transition-state theory on HSE06-D3(BJ)//r2SCAN+rVV10 run on amorphous SiO2 with 4.1 OH/nm², reaction [C2H3O2]* + HfCp2Me2 → Me* + [C2H3O2]Hf(C5H5)2Me (HfCp2Me2 = bis(cyclopentadienyl)dimethylhafnium) at a full inhibitor layer of acetic acid (bound by AcOH + OH* → C2H3O2* + H2O; 3.4 per nm²), 1.45 nm² cell, gas at 10 Pa (remark: not checked against measurements; a higher saddle may lie on the way; an unconfirmed saddle; one patch of a glass that a learned potential made; the slab has a lower form; with estimated vibrations) finished: Arrhenius activation energy of the reaction from the adsorbed state (250 °C) = 1.09 eV, log10 of the rate constant of the reaction from the adsorbed state in s⁻¹ (250 °C) = 1.4, log10 of the reverse rate constant in s⁻¹ (250 °C) = -6.6, log10 of the reaction probability per collision (250 °C) = -9.7